DFT results

slab model of the monoclinic Hf$_{0.5}$Zr$_{0.5}$O$_{2}$ (101) surface (P21/c, free-standing, 3 cation layers), clean surfaces, Hf and Zr occupying alternate lattice planes by r²SCAN+rVV10 (remark: not checked against measurements; the film left that phase as it relaxed, and what it became depends on the search) → surface excess energy per unit area relative to the parent crystal, averaged over both sides 1.506 J m-2, energy with respect to the bulk monoclinic (P21/c) phase 1289.5 meV per cation, magnitude of the vacuum-level offset between the two faces 0.06 eV
T-phase (P42/nmc) HfO$_{2}$ (001) film with 6 layers of metal ions and vacuum on both sides, indexed with a = 3.6 Å, b = 3.6 Å, c = 5.2 Å, 1 × (O → 2 Cl) per 25 Å² surface cell on each side by LDA on r²SCAN+rVV10 geometries (remark: not checked against measurements; the film left that phase as it relaxed, and what it became depends on the search) → surface excess energy per unit area, averaged over the top and bottom surfaces and referenced to the crystal and free HCl and H$_{2}$O at 0 K 0.677 J m-2, relative energy (references: monoclinic P21/c bulk, free HCl and free H$_{2}$O, 0 K) 293.7 meV per cation, ΔE per O → 2 Cl exchange vs. the bare slab (HCl in, H$_{2}$O out, negative if favorable) -1.699 eV, magnitude of the vacuum-level offset between the two faces 0.98 eV
T-phase (P42/nmc) ZrO$_{2}$ (110) film with 4 layers of metal ions and vacuum on both sides, indexed with a = 3.6 Å, b = 3.6 Å, c = 5.2 Å, 2 × (O → 2 F) per 26 Å² surface cell on each side by r²SCAN+rVV10 (remark: not checked against measurements; the film left that phase as it relaxed, and what it became depends on the search) → surface excess energy per unit area, averaged over the top and bottom surfaces and referenced to the crystal and free HF and H$_{2}$O at 0 K -1.457 J m-2, relative energy (references: monoclinic P21/c bulk, free HF and free H$_{2}$O, 0 K) -540.7 meV per cation, magnitude of the vacuum-level offset between the two faces 0.00 eV